elementary step Ir(MeNC(Me)NMe)(CO)2* → Ir(CH3NC(CH3)NCH2)(CO)2* + H* on a CO-precovered (5.6 nm⁻²) Ir(111) slab, 1.61 nm² cell, Me-amd: N,N'-dimethylacetamidinate / rev-vdW-DF2 / C-H distance in the transition state (breaking bond) 1.53 Å / magnitude of the transition state's imaginary frequency (rigid slab) 796 cm-1 / net Bader charge on the adsorbate in the transition state -0.06 e / zero-point correction to the forward barrier -0.09 eV